Computed values

Compound; Symmetry; System; Theory; Remark; Result
HfPdGeSi; No. 31; with the lattice vectors of TiPdGeSi; vdW-DF-C09; -; density of states within about 0.2 eV of the Fermi energy 0.365 states/eV per atom
AgCu6Si (silver copper silicide); No. 187; -; DFT-PBEsol; -; "density of states within about 0.2 eV of the Fermi energy 0.301 states/eV per atom; VRH shear modulus G 49.71 GPa; VRH Young's modulus 135.2 GPa; c11 236.3 GPa; c12 139.4 GPa; c13 109.0 GPa"
NiCoO2 (nickel cobalt oxide); No. 166; -; DFT-PBEsol; -; "density of states within about 0.2 eV of the Fermi energy 0.541 states/eV per atom; average band velocity magnitude at EF 2.129 10⁵ m/s"
NiB (nickel boride); No. 63; under +1.5% shear between [010] and [100]; DFT (r2SCAN); -; "density of states within about 0.2 eV of the Fermi energy 0.269 states/eV per atom; average band velocity magnitude at EF 4.814 10⁵ m/s; strain energy per atom 0.762 meV/atom; τ 2.061 GPa"
In2Ga2SbN5; R3m; -; DFT-PBEsol; -; density of states within about 0.2 eV of the Fermi energy 0.342 states/eV per atom
Ba4C3F; Pm-3m; -; DFT-PBEsol; -; density of states within about 0.2 eV of the Fermi energy 1.385 states/eV per atom
Ta-Ru-Cu compound TaRu2Cu; No. 119; with the lattice vectors of TaRu2Pt; PBEsol+SOC; -; "density of states within about 0.2 eV of the Fermi energy 1.415 states/eV per atom; largest local magnetic moment (spin contribution) 0.159 μ_B; largest magnitude of the atomic orbital moment μL 0.012 μ_B"
L12 FeCu3; Pm-3m; -; DFT-PBEsol; not the ground state; "density of states within about 0.2 eV of the Fermi energy 1.606 states/eV per atom; average band velocity magnitude at EF 1.497 10⁵ m/s; spin polarization ratio near the Fermi energy -86.10 %; VRH shear modulus G 36.57 GPa; VRH Young's modulus 102.1 GPa; c11 180.1 GPa"
ZrHfN2; Pmmn; -; DFT (LDA); -; density of states within about 0.2 eV of the Fermi energy 0.311 states/eV per atom
Pt-Rh compound PtRh2; No. 164; with the lattice vectors of PtPd2; HISS+SOC; -; "density of states within about 0.2 eV of the Fermi energy 0.989 states/eV per atom; average band velocity magnitude at EF 4.836 10⁵ m/s"
MnCoTe (manganese cobalt telluride); No. 216; +3% [111] uniaxial strain, lateral dimensions fixed; TPSS; -; "density of states within about 0.2 eV of the Fermi energy 0.468 states/eV per atom; average band velocity magnitude at EF 4.184 10⁵ m/s; spin polarization ratio near the Fermi energy 99.22 %; largest local magnetic moment (spin contribution) 3.641 μ_B"
Co-Ni-Ga compound CoNi2Ga3; No. 123; under 2 GPa pressure; r2SCAN+rVV10; -; density of states within about 0.2 eV of the Fermi energy 0.469 states/eV per atom
Ag5Si (silver silicide); No. 189; -; SOGGA11; -; density of states within about 0.2 eV of the Fermi energy 0.383 states/eV per atom
Ni-Cu compound NiCu4; No. 87; with the lattice vectors of TiCu4; DFT-PBEsol; -; density of states within about 0.2 eV of the Fermi energy 0.469 states/eV per atom
LaNi3ZnAl; P2/m; -; BLYP; -; density of states within about 0.2 eV of the Fermi energy 0.762 states/eV per atom
Nb2WB6; R-3m; -; rSCAN; -; density of states within about 0.2 eV of the Fermi energy 0.395 states/eV per atom